DFT results

| compound | space group | case | method | volume [Å³ per atom] |
|---|---|---|---|---|
| β1-Cu3Al | Fm-3m | -1% biaxial strain in the (111) plane | DFT (r2SCAN) | 11.9 |